Calculated properties

Within N12, Y3Ir (Cmcm) (using the Y3Ni cell parameters) (remark: doubtful: the average over energy may be far from the value at the Fermi level itself, and can even change the other way) is found to have a density of states within about 0.2 eV of the Fermi level of 1.350 states/eV per atom.
BaGa2Se4 (Cccm) ((010) plane strained biaxially by +2.25%) was studied in LDA, where its hole mass (harmonic mean over directions) equals 0.547 m_e.
Within LDA, Nb2GeSe2 (R-3m) (-3.6% [1-100] uniaxial strain, lateral dimensions fixed) is found to have a calculated band gap of 0.00 eV.
Within HISS, NbCo2 (P6_3/mmc) ((0001) plane strained biaxially by +1.6%) (remark: doubtful: the cells may be in different spin or electronic states, so their differences needn't come from the stated change) is found to have a density of states within about 0.4 eV of the Fermi level of 0.373 states/eV per atom, a spin polarisation near the Fermi level of 13.76 % and a largest spin moment on one atom of 2.152 μB.
Within HSE06, Cs2MnF2Br4 (I4/mmm) is found to have a net moment of 0.33 μB per atom.
ZrFeCo4 (F-43m) was studied in r2SCAN, where its energy of formation equals -0.17 eV per atom.
FePd3Pt5 (Imm2) (ferromagnetic) was studied in r2SCAN, where its lattice constant a equals 3.891 Å, its lattice constant b equals 8.299 Å, its lattice constant c equals 8.280 Å, its density equals 16.78 g/cm³ and its mean distance to the nearest neighbour equals 2.713 Å.
Within r2SCAN, Cu4Hg2SiGeS4Se4 (P1) ((010) plane strained biaxially by -2.4%) is found to have a volume of 20.6 Å³ per atom.